First-principles data

Stillinger-Weber (force field) run on orthorhombic ordered CdS0.6Se0.2Te0.2 [Imm2], at a pressure of 8 GPa finished: volume per atom = 24.1 A^3/atom
HSEsol run on wurtzite AlN [P63mc], at 12 GPa finished: calculated minimum direct energy gap = 5.847 eV; vs expt.: AlN (adamantine, P63mc) at ambient pressure: band gap 6.2 eV (300 K)
MACE-MPA-0 (machine-learned potential) run on monoclinic CdTiSi2O7 [C2] finished: heat of formation = -2.70 eV atom⁻¹
SevenNet-0 (machine-learned potential) run on orthorhombic Hf3CoPd2Ge3 (hafnium cobalt palladium germanide) [Amm2] (remark: without LO-TO splitting) finished: maximum zone-center phonon frequency (no LO-TO splitting) = 223 cm⁻¹
PET-OMat-S (machine-learned potential) run on cubic ordered Mg0.75Zn0.25Se [P-43m] finished: arithmetic mean of the Voigt and Reuss shear moduli = 18.56 GPa, Young's modulus (Voigt–Reuss–Hill average) = 49.21 GPa, c11 = 62.60 GPa, c12 = 39.35 GPa, c44 = 25.39 GPa, VRH Poisson's ratio = 0.326
AM05 run on trigonal Ba3SrTa2O9 (barium strontium tantalum oxide) [P-3m1] finished: calculated E_gap = 3.46 eV
LDA run on hexagonal NbVSe4 (niobium vanadium selenide) [P-6m2] finished: volume per atom = 19.8 A^3/atom
AM05 run on rhombohedral PtNiTe2 (platinum nickel telluride) [R3m], (0001) biaxial strain, ε_∥ = +1.6%, ε_⊥ = 0 finished: calculated E_gap = 0.00 eV
GGA-PBE run on cubic ordered AgMg0.5Zn0.5H3 [Fm-3m] finished: density of states within about 0.2 eV of the Fermi energy = 0.042 states/eV per atom
GGA-PBEsol run on rhombohedral ordered GaP0.625As0.25Sb0.125 [R3m] finished: heat of formation = -0.31 eV atom⁻¹
GW (G0W0@PBE) run on In3AlAs4 [Cm], +2.25% shear strain between [001] and [010] finished: calculated minimum direct energy gap = 0.906 eV
revPBE run on orthorhombic Hf2AlN3 (hafnium aluminum nitride) [Immm], at a pressure of 12 GPa finished: calculated E_gap = 0.00 eV